Computed values

Q: What does PBEsol+SOC give for Ba2IrPdO6 (No. 225)?
A: The theoretical band gap Eg is 0.00 eV.